At the r²SCAN+rVV10 level, tricarbonyl(1,3-cyclohexadiene)ruthenium adsorbed on a full inhibitor layer of bis(dimethylamino)dimethylsilane (bound by SiMe2(NMe2)2 + H* → SiC4H12N* + C2H7N; 2.1 per nm²) on a-SiO2 slab with 4.1 surface OH per nm² (1.45 nm² surface unit cell) (remark: not checked against measurements; one patch of a glass that a learned potential made; the slab has a lower form) shows a molecular ΔE_ads (negative for binding) of -0.74 eV.
According to rev-vdW-DF2//r²SCAN+rVV10, (ethylcyclopentadienyl)(pyrrolyl)ruthenium adsorbed on bare ruthenium(0001) (1.01 nm² surface unit cell) (remark: this method missed its lab check on desorption; crowded by its periodic images; the adsorbed molecule has a nearly broken bond) has a molecular ΔE_ads (negative for binding) of -3.93 eV.
According to optB88-vdW//r²SCAN+rVV10, MoCl5 adsorbed on a full inhibitor layer of methanethiol (bound by MeSH → CH3S* + ½ H2; 6.2 per nm²), less one molecule per cell, on bare TiN(100) surface (1.78 nm² surface unit cell) (remark: not checked against measurements; it binds more strongly between the inhibitors; its electronic state is in doubt; the adsorbed precursor is ionized, so this holds only at about one per cell) has a molecular ΔE_ads (negative for binding) of -1.36 eV.
According to HSE06-D3(BJ)//r²SCAN+rVV10, RuO4 adsorbed on a full inhibitor layer of benzenethiol (bound by PhSH + NH2* → C6H5S* + NH3; 3.4 per nm²) on amorphous Si3N4 with 4.3 NH2 and 4.3 NH per nm² (1.16 nm² cell) (remark: not checked against measurements; one patch of a glass that a learned potential made; the slab has a lower form) has a molecular ΔE_ads (negative for binding) of -0.36 eV.
At the HSE06-D3(BJ)//r²SCAN+rVV10 level, Mo(CO)6 adsorbed on a full inhibitor layer of ethanol (bound by EtOH + OH* → C2H5O* + H2O; 5.4 per nm²) on a-Al2O3 slab with 7.2 surface OH per nm² (1.11 nm² surface unit cell) (remark: not checked against measurements; one patch of a glass that a learned potential made; the slab has a lower form) shows a molecular ΔE_ads (negative for binding) of -0.60 eV.
According to r²SCAN+rVV10, tetrakis(dimethylamido)hafnium adsorbed on a full inhibitor layer of 1-hexyne (bound by BuCCH → C6H9* + ½ H2; 6.1 per nm²), less one molecule per cell, on bare Cu(111) (1.48 nm² cell) (remark: not checked against measurements; the reference layer relaxed to a lower form) has a molecular ΔE_ads (negative for binding) of -0.80 eV.
At the rev-vdW-DF2//r²SCAN+rVV10 level, MoOCl4 adsorbed on a full inhibitor layer of 3-hexyne (bound by hexyne → C6H9* + ½ H2; 3.3 per nm²) on bare molybdenum(110) (1.54 nm² surface unit cell) (remark: not checked against measurements; the adsorbed precursor is ionized, so this holds only at about one per cell) shows a molecular ΔE_ads (negative for binding) of -1.57 eV.
At the r²SCAN+rVV10 level, MoO2Cl2 adsorbed on a full inhibitor layer of butanal (bound by butanal → C4H7O* + H*; 3.8 per nm²) on clean C54-TiSi2(001) (1.57 nm² surface unit cell) (remark: not checked against measurements; includes a rearrangement of the surface; other bonds change too; the reference layer relaxed to a lower form; the slab has a lower form) shows a molecular ΔE_ads (negative for binding) of -2.07 eV.